{"formula": "B2 MnHg", "xc": "SevenNet-0 (machine-learned potential)", "maximum phonon frequency at Γ (simulation cell) [cm-1]": 100.7}
{"formula": "MnBi₂Se₄", "case": "2D form", "xc": "DFT-PBE", "conduction band minimum below the vacuum level [eV]": 4.4}
{"formula": "LaAgO3", "sg": "R-3c", "case": "started as R3c", "xc": "LAK", "energy per atom referenced to the R3̄c structure [meV atom⁻¹]": 0.00}
{"formula": "tetragonal Cs₂Mg₅Sn₃", "sg": "I4/mmm", "xc": "PET-OMAD-S (machine-learned potential)", "remark": "without LO-TO splitting", "maximum zone-center phonon frequency (no LO-TO splitting) [cm-1]": 260}
{"formula": "RuCoNiSi6", "sg": "P3m1", "xc": "DFT-r2SCAN", "remark": "doubtful: it includes the strain energy of another functional's geometry", "formation energy per atom [eV/atom]": -0.3}
{"formula": "monoclinic Pb₃Si₅", "sg": "Cm", "xc": "DFT-PBEsol", "average DOS within approximately ±0.2 eV of the Fermi level [states/eV per atom]": 0.336}
{"formula": "monoclinic Bi₄PO₄I", "sg": "C2/m", "xc": "DFT-PBEsol", "minimum first-shell distance around O [angstrom]": 2.215, "maximum first-shell bond length around oxygen [angstrom]": 2.415}
{"formula": "orthorhombic CuNiCl₄", "sg": "Cmmm", "case": "at the lattice parameters of CuFeCl₄", "xc": "AM05", "remark": "doubtful: it relaxed to a cell whose proportions differ from the given one's by over 8%", "net spin moment [μB/atom]": 0.2}